Computed values

## Ca2RhZnO6 (C2/m, #12), at 5 GPa
PET-OMat-S (machine-learned potential) results
cell volume per atom: 11.5 Å3/atom